First-principles data

When Cl transfer to the surface (Si₂Cl₆* → SiCl₂SiCl₃* + Cl*) on the Si-terminated (112) slab of tetragonal MoSi₂ with a preadsorbed Br layer of 4.8 atoms nm⁻² (1.24 nm² cell) is calculated with harmonic transition-state theory on r2SCAN+rVV10//rev-vdW-DF2 (remark: the same calculation in rev-vdW-DF2 missed its lab check on clean surfaces' barriers; the surface itself rearranges; the layer rearranges into a higher form than its reference, and a lower one may exist; the saddle is mainly another motion than the bond's breaking; may be too fast, as any rise to the separated fragments isn't counted), the log10 kf(200 °C) in s⁻¹ is -7.1, the log10 kf(300 °C) in s⁻¹ is -3.8, the log10 kf(400 °C) in s⁻¹ is -1.5 and the log10 γ (reaction probability per gas-phase collision with the surface, no blocking by the layer, 300 °C) is -17.4.
We ran LAK on r2SCAN geometries on a hydroxyl's O at interstitial H (charge +1) in amorphous Ga-Zn oxide (Ga:Zn = 1:2) (remark: such values missed their lab check; a learned potential made the glass; most sites include a lasting rearrangement of the glass) and found that its site-averaged ¹⁷O quadrupolar coupling magnitude abs(C_Q) over 3 sites bonded to 2 Zn is 6.55 MHz and its site-averaged ¹⁷O quadrupolar coupling magnitude abs(C_Q) over 9 sites bonded to 3 Zn is 5.74 MHz.
We ran r2SCAN with semicore states on an O atom (bonded to 1 Ga and 2 Zn at 1.84 to 1.93 Å) in a-GaZnO (Ga:Zn = 1:5) (defect-free, quenched sample 4) (remark: such values missed their lab check; a learned potential made the glass; the sign means little, as η is near 1) and found that its NQCC C_Q for ¹⁷O is 2.45 MHz.
We ran G0W0@ωB97X-D3(BJ)//ωB97X-D3(BJ) on gaseous Ir(acac)(C2H4) (name: (acetylacetonato)(ethylene)iridium) (remark: not checked against measurements) and found that its binding energy of occupied level 1 counted down from the HOMO, degenerate levels counted once is 6.9 eV, its binding energy of occupied level 2 counted down from the HOMO, degenerate levels counted once is 7.3 eV, its binding energy of occupied level 3 counted down from the HOMO, degenerate levels counted once is 7.8 eV, its binding energy of occupied level 4 counted down from the HOMO, degenerate levels counted once is 8.4 eV, its binding energy of occupied level 5 counted down from the HOMO, degenerate levels counted once is 9.2 eV and its binding energy of occupied level 6 counted down from the HOMO, degenerate levels counted once is 10.1 eV.
We ran DD-PBE0 on HSE06 geometries on Ag at the Al position in wurtzite aluminum nitride (P6₃mc, #186) (charge 0, spin 1, about C1 symmetry, nucleus: N with 3 Al at 1.87 to 1.89 Å and 1 Ag at 2.17 Å, with the most spin) and found that its ¹⁴N Fermi contact hyperfine constant is 9.79 MHz, its ¹⁴N dipolar HFCC A_dip (A∥ = A_iso + 2A_dip) is 11.3 MHz, its quadrupolar coupling constant CQ for nitrogen-14 is 4.13 MHz and its net spin within the atom's Voronoi cell is 0.469 electrons.
We ran HSE06 ΔSCF on r2SCAN+rVV10 geometries on a surface Ga atom (bonded to 3 As, and to O of the adsorbate; 0.6 Å below the adsorbate-free surface's top heavy atom) beside intact adsorbed acetic acid on bare In₀.₅Ga₀.₅As (110) substrate (coverage 0.69 per nm²) (remark: its lab check passed, but had no case like this; the alloy is an ordered stand-in) and found that its binding energy offset of the gallium 2p3/2 photoemission peak from the substrate's own peak is 0.15 eV.
We ran HISS on interstitial H in amorphous In-La-O with an In/La atomic ratio of 5/1 (remark: a learned potential made the glass; not checked against measurements; a larger cell would probably lower r2SCAN's barrier at some sites) and found that its σ(Em,min) over sites, metal-bound H → OH, q = -1 is 0.48 eV.
When the recoil ejection of F from the surface of rearranged form of amorphous HfO2 with F (kick along the outward normal to the F atom, which has 1 F-Hf bond to the surface and is outermost, 1.19 nm² cell at 0 K) is calculated with r²SCAN (remark: a learned potential made the glass), the r(F–Hf) of the bond to the substrate prior to the kick is 1.90 Å, the atoms-in-molecules (AIM) charge on the kicked F before the impulse is -0.68 e and the pre-recoil average Bader net charge of the hafnium atoms bonded to it is 2.71 e.